A sheet of GeBiSbTe4 (R3m) (2 layers) was studied in r2SCAN+rVV10 (remark: doubtful), where its E_vac − E_CBM equals 4.20 eV.
The (11-20) surface of Ga2AlAsSb2 (P3m1) (4.3 Å slab) was studied in revPBE, where its E_vac − E_CBM equals 3.38 eV.
The (100) surface of Al3Sb2P (I-4m2) (10.6 Å slab) was studied in DFT (PBE), where its E_vac − E_CBM equals 4.40 eV.
Within rev-vdW-DF2, an isolated sheet of 3R-MoSe2 (2 ML) (remark: doubtful) is found to have an E_vac − E_CBM of 4.02 eV.
The (010) surface of CsPbBr3 (Pnma) (9.0 Å slab) was studied in PBE+D3(BJ), where its E_vac − E_CBM equals 2.64 eV.
The (11-20) surface of B2AsSb (R3m) (3.5 Å film) was studied in HSE06 hybrid DFT, where its E_vac − E_CBM equals 3.83 eV.
The (001) surface of MgO (4.2 Å slab) was studied in DFT (PBE), where its E_vac − E_CBM equals 1.96 eV. As measured, MgO (Fm-3m) has an electron affinity of 0.85 eV.
The (100) surface of TiGeO4 (Cmmm) (12.8 Å slab) was studied in B3LYP, where its E_vac − E_CBM equals 5.45 eV.
An isolated sheet of SnS2 was studied in r2SCAN meta-GGA, where its E_vac − E_CBM equals 5.17 eV.
The (10-10) surface of 2H-ZnS (13.3 Å slab) was studied in WC, where its E_vac − E_CBM equals 4.01 eV. When ZnS (cubic, F-43m) is measured, the electron affinity is 3.9 eV (298 K).
The (11-20) surface of SiC (P-6m2) (10.8 Å slab) was studied in DFT (PBEsol), where its E_vac − E_CBM equals 4.45 eV. In experiments on SiC (6H, P63mc), the electron affinity is 3.7 eV (300 K).
Within PBE+D3(BJ), the (100) surface of orthorhombic ZnGeN2 (11.0 Å slab) is found to have an E_vac − E_CBM of 4.48 eV.